crystal	symmetry	method	density of states within about 0.2 eV of the Fermi level [states/eV per atom]	largest spin moment on one atom [μB]
Zr3CoNi2Zn3	P-62m	PBEsol+SOC	0.876	0.000